AuCsSe$_2$O$_8$ [No. 2] by DFT-r2SCAN -> lowest zone-center optical phonon frequency (negative if imaginary) 43.57 cm-1, average ε$_∞$ 3.183, n$_∞$ (orientational average) 1.784
MgTiPtCu [F-43m], on the lattice of MgTiPtPd by DFT-PBEsol -> DOS near E$_F$ (about ±0.2 eV) 0.826 states/eV per atom, mean Fermi speed 3.076 10⁵ m/s, orientationally averaged unscreened plasma frequency 3.855 eV, bulk resistivity × MFP, directional mean 11.01 10⁻¹⁶ Ω m²
Cu$_5$Ag [No. 123], under 10 GPa pressure by DFT-r2SCAN -> volumetric change -5.655 %
Ag$_2$PbS$_2$ [No. 164] by DFT-PBEsol -> incompressibility 71 GPa
Al$_2$Mn [No. 191] by PET-OMat-S (machine-learned potential) (remark: not the ground state) -> ΔE$_f$ -0.1 eV atom⁻¹
ordered Y$_3$HgAl$_{0.5}$In$_{1.5}$ [No. 107] by DFT-r2SCAN -> ρ 7.032 g/cm^3, mean NN distance 3.205 Å, lattice constant a 5.213 Å, c 22.70 Å, mean bond length between the Hg site and its 8 nearest neighbours 3.196 Å
ordered YIn$_{0.5}$Al$_{0.5}$ [No. 38] by DFT-r2SCAN -> electron-phonon coupling constant λ 0.400, mean free path l$_e$ of conduction electrons at 300 K 3.884 nm
AgRb$_4$CsO$_2$Te [No. 123] by GAM -> average electron effective mass 0.48 mₑ
NbTlOBr$_4$ [No. 5], under 4 GPa pressure by RS-DDH -> computed energy gap 1.6 eV
TaHf$_2$ZrN$_4$ [No. 10] by r²SCAN+rVV10 (remark: doubtful: it includes the strain energy of another functional's geometry) -> ΔE$_f$ -1.8 eV atom⁻¹
Ag$_2$SiS$_3$ [No. 9], under 6 GPa pressure by r²SCANh -> computed energy gap 2.8 eV
InSc$_2$YN$_4$ [No. 25], biaxially strained by +2% in the (010) plane by SevenNet-0 (machine-learned potential) -> E$_{strained}$ − E$_{unstrained}$ 9.233 meV/atom, average in-plane stress (tensile positive) 5.650 GPa
AlTe [No. 164] by HSE06+D3 -> computed energy gap 1.7 eV
AuRb$_2$F [No. 63] by DFT-PBEsol (remark: doubtful: the gap is so narrow that the bands may be crossed or inverted) -> computed minimum vertical band gap 0.065 eV
In$_3$P$_2$ [No. 164] by r²SCAN+SOC -> ΔE$_f$ 0.0 eV atom⁻¹
MnSe [No. 36] by GAM -> maximum local spin moment 4.415 Bohr magnetons